DFT results

compound; system; method; ΔS‡(298 K, 1 bar) relative to separated reactants on the singlet surface [J/(mol K)]; ΔE_ZPE (singlet TS minus separated reactants) [kJ mol⁻¹]
oxidative addition of CH4 to Rh(C2H4)2(acac) in the gas phase, giving RhH(C2H4)2(acac)(CH3); acac: acetylacetonate; ωB97X-D3(BJ); -129.9; -1.7